formula, symmetry, case, theory, remark, summed spin population Σρ(Hf) [electrons], summed spin population Σρ(O) [electrons], summed spin population Σρ(Sc) [electrons]
o-hafnium oxide, #29, "scandium replacing hafnium, charge 0, spin 1/2, about C1 symmetry", r2SCAN on HSE06 geometries, "a lower, rearranged state exists; the electron may be partly the host's own", -0.03, 1.04, -0.01